Computed values

| Compound | Case | Theory | Product-state length of the new O-Ni bond [Å] |
|---|---|---|---|
| NiCl$_2$(10-14) surface | ligand transfer Cl* + CH3COOH → CH3COO* + HCl, which hands CH3COO to a top Ni atom (originally bonded to 5 Cl), 1.44 nm² supercell | r2SCAN+rVV10 | 2.03 |